DFT results

Crystal; Theory; Result
a single Ni adatom on bare TaC(100); r²SCAN+rVV10; "shortest distance to an C atom at the transition state of the lowest-barrier hop 2.03 Å; elevation above the unadsorbed surface's outermost atom at the activated state of the easiest hop 1.47 Å; Bader charge at the saddle point of the lowest-barrier hop 0.00 e; adatom local spin magnetic moment, magnitude, by Hirshfeld analysis at the saddle of the minimum-barrier hop 0.00 Bohr magnetons"
B/TiC(100) (single adatom, bare surface); r²SCAN+rVV10; "shortest distance to an C atom at the most stable adsorption site 1.48 Å; perpendicular height over the clean surface's highest atom, in the most favorable site 0.94 Å; net atomic charge from Bader analysis at the most stable site 1.35 e; adatom spin moment magnitude (Hirshfeld) at the preferred adsorption site 0.00 Bohr magnetons"